[LAK on r2SCAN geometries] amorphous In-Ga-Zn oxide (In:Ga:Zn = 1:4:1), O atom (bonded to 3 Ga; 3.58 Å from the defect) at an O vacancy holding two H (charge 0; as two H on metals; the missing O was bonded to 3 Ga; nearest metals Ga at 1.8 Å, Ga at 2.0 Å, Ga at 2.4 Å, Ga at 2.8 Å and Zn at 3.2 Å) (remark: such values missed their lab check; a learned potential made the glass): electric quadrupole coupling constant C_Q of the O-17 nucleus = 5.11 MHz
[HSE06 on r2SCAN geometries] amorphous In-Ga-Zn oxide (In:Ga:Zn = 1:3:2), O atom (bonded to 2 In and 2 Zn; 3.94 Å from the defect) at interstitial H (charge -1; as a hydroxyl; nearest metals Zn at 2.4 Å, Zn at 2.5 Å, Ga at 2.5 Å, Zn at 2.8 Å and In at 3.1 Å) (remark: such values missed their lab check; a learned potential made the glass; metals trap two of the electrons, and in HSE06 such forms are almost never as stable as charge +1; includes a lasting rearrangement of the glass; the sign means little, as η is near 1): electric quadrupole coupling constant C_Q of the O-17 nucleus = -2.67 MHz
[r2SCAN] amorphous Ga2O3, O atom (bonded to 3 Ga; 2.76 Å from the defect) at an O vacancy holding one H (charge +1; as H on metal; the missing O was bonded to 3 Ga; nearest metals Ga at 1.7 Å, Ga at 2.0 Å, Ga at 2.0 Å, Ga at 2.9 Å and Ga at 3.1 Å) (remark: such values missed their lab check; a learned potential made the glass): electric quadrupole coupling constant C_Q of the O-17 nucleus = 3.52 MHz, EFG asymmetry parameter η = 0.58
[r2SCAN] amorphous In-Ga-Zn oxide (In:Ga:Zn = 1:2:1), O atom (bonded to 2 Ga and 2 Zn; to 2 Ga and 1 Zn without the defect; 3.56 Å from the defect) at an O vacancy holding two H (charge +2; as one H on metal and a hydroxyl; the missing O was bonded to 1 In, 2 Ga and 1 Zn; nearest metals Ga at 1.7 Å, Ga at 2.2 Å, In at 2.4 Å, Zn at 2.5 Å and Zn at 3.6 Å) (remark: such values missed their lab check; a learned potential made the glass): electric quadrupole coupling constant C_Q of the O-17 nucleus = 4.12 MHz, EFG asymmetry parameter η = 0.56
[r2SCAN with semicore states] amorphous InGaZnO4, O atom (bonded to 3 In at 2.08 to 2.14 Å), defect-free, quenched sample 4 (remark: such values missed their lab check; a learned potential made the glass): electric quadrupole coupling constant C_Q of the O-17 nucleus = 4.60 MHz
[LAK on r2SCAN geometries] a-In-Ga-O (cation ratio In:Ga = 2:1), O atom (bonded to 2 In and 2 Ga; 3.32 Å from the defect) at an O vacancy holding two H (charge 0; as two H on metals; the missing O was bonded to 3 In and 1 Ga; nearest metals Ga at 1.9 Å, In at 2.2 Å, In at 2.3 Å, In at 2.5 Å and In at 3.4 Å) (remark: such values missed their lab check; a learned potential made the glass): electric quadrupole coupling constant C_Q of the O-17 nucleus = 3.49 MHz
[HSE06 on r2SCAN geometries] a-Ga-Zn-O (cation ratio Ga:Zn = 5:1), O atom (bonded to 3 Ga; 3.36 Å from the defect) at interstitial H (charge +1; as a hydroxyl; nearest metals Ga at 2.4 Å, Ga at 2.6 Å, Ga at 2.6 Å, Ga at 2.8 Å and Ga at 3.4 Å) (remark: such values missed their lab check; a learned potential made the glass; includes a lasting rearrangement of the glass): electric quadrupole coupling constant C_Q of the O-17 nucleus = 5.06 MHz
[LAK on r2SCAN geometries] amorphous InGaZnO_x (In/Ga/Zn molar ratio 5/1/6), O atom (bonded to 2 In and 2 Zn at 1.92 to 2.25 Å), non-defective cell, melt-quench realization 1 (remark: such values missed their lab check; a learned potential made the glass; the sign means little, as η is near 1): electric quadrupole coupling constant C_Q of the O-17 nucleus = -1.77 MHz